Computed values

Formula  Symmetry  Functional  Remark  Result
KNb2Cl11  P-1  r2SCAN+rVV10  -  pressure derivative of the band gap -62.1 meV/GPa; calculated V(dE_g/dV) 0.80 eV; calculated logarithmic volume derivative of the minimum direct bandgap 0.80 eV; inverse volume compressibility 12.9 GPa
Cs4Pr6OsI13  C2/m  r2SCAN+rVV10  4f levels left out; 4f moments left out  pressure derivative of the band gap -80.7 meV/GPa; calculated V(dE_g/dV) 1.42 eV; calculated logarithmic volume derivative of the minimum direct bandgap 0.80 eV; logarithmic derivative of the magnetic moment with respect to volume 0.37; inverse volume compressibility 17.6 GPa
Co5RhO8  R-3m  r2SCAN+U  -  pressure derivative of the band gap 7.1 meV/GPa; calculated V(dE_g/dV) -1.46 eV; calculated logarithmic volume derivative of the minimum direct bandgap -1.46 eV; logarithmic derivative of the magnetic moment with respect to volume 1.62; inverse volume compressibility 207 GPa
Sr(AsF6)(BF4)  Pnma  r²SCAN  -  pressure derivative of the band gap 20.2 meV/GPa; calculated V(dE_g/dV) -0.82 eV; calculated logarithmic volume derivative of the minimum direct bandgap -0.82 eV; inverse volume compressibility 40.8 GPa